K₂PdH₃ (P4/mmm, #123) / r2SCAN+rVV10 / mass density: 2.49 g cm⁻³ / decomposition energy ΔEd (compound minus competing phases): 35 meV per atom / cohesive energy (E_coh): 2.51 eV/atom
Nb₆GaTe (Pm-3, #200) / PBEsol / mass density: 9.04 g cm⁻³ / total density of states (TDOS) at EF: 1.22 per eV per atom
Na₄RhH₄ (I4/m, #87) / r2SCAN+rVV10 / photon-energy span of the optically clear window above the lowest-lying plasmon mode: 1.75 eV / hyperbolic window width ΔE: 1.06 eV / chroma C*: 15 / CIE 1976 lightness (L*): 65 / a* (CIE 1976 L*a*b*): -4 / CIELAB b*: 14
Rb₂NaAs (Cmcm, #63) / HSE06 / calculated min. direct gap: 0.68 eV / mass density: 2.91 g cm⁻³ / decomposition energy ΔEd (compound minus competing phases): 18 meV per atom
K₅CdP (P-6m2, #187) / PBEsol / resistivity ρ at 300 K: 15.4 μΩ cm
CaHfO₃ (Ima2, #46) / r2SCAN with spin-orbit coupling / single-axis share of the spin texture at the conduction band minimum in r²SCAN: 56 % / r2SCAN spin splitting at the conduction band minimum: 0.000 meV / uniaxial share of the spin texture around the valence band maximum, calculated with r2SCAN: 100 % / r²SCAN spin-splitting energy ΔE at the VBM: 4 meV / Rashba parameter at the conduction band minimum (r2SCAN): 0.06 eV Å
Tl₂TeO₃ (Pna2₁, #33) / r2SCAN+rVV10 / rigidity modulus: 11.3 GPa / Young modulus: 29 GPa
MoSBr (F-43m, #216) / HSE06 / calculated min. direct gap: 1.80 eV
LiRhIn₂ (Fm-3m, #225) / r2SCAN / hyperbolic window width ΔE: 0.00 eV / chroma C*: 5 / CIE 1976 lightness (L*): 70 / a* (CIE 1976 L*a*b*): 3 / CIELAB b*: -4 / lowest plasma energy ħω_p over all polarisations: 7.14 eV
PtBrCl₂ (C2/m, #12) / r2SCAN+rVV10 / calculated EP at the smallest direct gap: 0.07 eV
GaAsO₄ (I4₁md, #109) / HSE06 / net spin moment: 0.00 Bohr magnetons per atom
Ac₂Cu₂I (P-6m2, #187) / PBEsol with the coupling to phonons / linear specific heat coefficient: 9.63 mJ/(mol K²)
Rb₃AuSn₄ (Pmmn, #59) / r2SCAN, averaged at 300 K / mean hole effective mass mh*: 0.482 m₀
Cr₄NbN₅ (P-6m2, #187) / r2SCAN / formation energy per atom: -0.91 eV/atom
AlP₃ (Im-3, #204) / r2SCAN / net spin moment: 0.00 Bohr magnetons per atom
MgZn₂BN₃ (P6₃mc, #186) / r2SCAN+rVV10 / mass density: 4.20 g cm⁻³ / cohesive energy (E_coh): 4.33 eV/atom
LiSrBi2Br (P4/nmm) / PBEsol / formation energy per atom: -0.98 eV/atom
TiTa₆W (R3m, #160) / linear response in PBEsol / electron-phonon coupling strength: 0.90
Rb₂LiAsO₄ (Cmc2₁, #36) / r2SCAN / mass density: 3.93 g cm⁻³ / decomposition energy ΔEd (compound minus competing phases): -8 meV per atom / cohesive energy (E_coh): 4.11 eV/atom
Pb₂GeS₄ (Ibam, #72) / r2SCAN / calculated bandgap: 0.96 eV; vs lab value: Pb2GeS4 (α, monoclinic, P21/c): band gap = 2.29 eV
KLiBe₂F₆ (P1, #1) / HSE06 / calculated bandgap: 9.99 eV
Ca2VN3 (C2/c) / r2SCAN+rVV10 / mass density: 3.47 g cm⁻³ / decomposition energy ΔEd (compound minus competing phases): -143 meV per atom / cohesive energy (E_coh): 5.42 eV/atom
Th₃IrZn₃Ga₂ (P-62m, #189) / PBEsol / intrinsic (phonon-limited) resistivity along the easy transport direction at 300 K: 74.73 μΩ cm / ratio of the resistivity along the least conductive direction to that along the most conductive: 1.38 / ρph(77 K) from Ziman's resistivity formula: 17.27 μΩ cm / temperature coefficient of the phonon-limited resistivity at 300 K: 0.34 % per K / electron momentum relaxation time at 300 K (Drude model): 8.9 fs / PBEsol plasma energy: 2.59 eV
orthorhombic Lu₂W₃O₁₂ / r2SCAN / mass density: 5.29 g cm⁻³ / decomposition energy ΔEd (compound minus competing phases): -5 meV per atom / cohesive energy (E_coh): 6.75 eV/atom